Computed values

Task: estimate the r²SCAN result for monoclinic CsLiMgH4 (space group #11).
Answer: volume 17.4 Å³/atom